Simulation summary

[r²SCAN] (0001)-oriented θ-Ni₂Si surface, top layer half a plane of Ni, then NiSi: azimuthally averaged tensile surface stress = 1.5 N/m
[r²SCAN with HSE06 band edges] stannite Cu₂CdSnS₄, substitutional Ni impurity at the Sn site: (0/2+) thermodynamic transition level above the valence band edge = 0.34 eV, (0/2+) thermodynamic transition level below the conduction band edge = 0.72 eV, (−/0) thermodynamic transition level above the valence band edge = 0.39 eV, (−/0) thermodynamic transition level below the conduction band edge = 0.67 eV
[r²SCAN] (10-12)-oriented ZrAuZn₄ surface [P6/mmm, no. 191], top layer 2 Zn, then ZrAu: vacuum work function = 4.40 eV
[HSE06] (001)-oriented MgCd₄Te₅ surface [I-4m2, no. 119], top layer half a plane of Cd, then Te, Cd, Te and Mg, from the bulk band edges: electron affinity (EA) = 3.74 eV
[r²SCAN+rVV10] (110)-oriented AgHg₂InS₄ surface [I-42m, no. 121], top layer half a plane of Hg₂S₂, then AgInS₂: azimuthally averaged tensile surface stress = 0.3 N/m
[r²SCAN] Mn4Si7 [P-4c2]: magnetic moment per atom = 0.00 Bohr magnetons per atom
[r²SCAN] (101)-oriented Y₄CN surface [Imma, no. 74], top layer half a plane of N, then 3 Y: azimuthally averaged tensile surface stress = 0.1 N/m
[r²SCAN] TiAl2 [I41/amd], (101) surface, ending in Al over Al, Al and Ti: shift of the outer Al atoms toward the vacuum, relative to the slab midplane = -0.15 Å
[r²SCAN+rVV10 with HSE06 band edges] stannite-type Cu₂HgSiTe₄, substitutional La impurity at the Hg site: (0/+) thermodynamic transition level above the valence band edge = 0.84 eV, (0/+) thermodynamic transition level below the conduction band edge = 0.01 eV
[r²SCAN+rVV10 with HSE06 band edges] CdZn₃Se₄ [Amm2, no. 38], H at an interstitial site: (−/+) thermodynamic transition level above the valence band edge = 1.36 eV, (−/+) thermodynamic transition level below the conduction band edge = 0.67 eV
[r²SCAN with HSE06 band edges] GaAl₃N₄ [Cm, no. 8], substitutional Fe impurity at the Ga site, at the chemical potential limit most favorable to the defect: defect formation energy at mid-gap = 1.39 eV
[r²SCAN] (01-12)-oriented AgMgF₃ surface [R-3c, no. 167], top layer F, then Mg, from the bulk band edges: electron affinity (EA) = 3.60 eV
[r²SCAN with HSE06 band edges] Ir₂S₃ [Pbcn, no. 60], Li at an interstitial site, at the chemical potential limit most favorable to the defect: defect formation energy at mid-gap = 2.09 eV
[r²SCAN] (01-12)-oriented Ba₃Ta₂O₈ surface [R-3m, no. 166], top layer O, then Ba, from the bulk band edges: electron affinity (EA) = 0.57 eV
[r²SCAN+U] Fe2TiO5 [Cmcm], (100) surface, ending in half a plane of Fe2TiO5 over Fe2TiO5: shift of the outer Ti atoms toward the vacuum, relative to the slab midplane = -0.13 Å, shift of the outer Fe atoms toward the vacuum, relative to the slab midplane = -0.05 Å
[r²SCAN] BaSrTi2O6 [P4/mmm], (100) surface, ending in BaSrO2 over Ti2O4, from the bulk band edges: electron affinity (EA) = 1.13 eV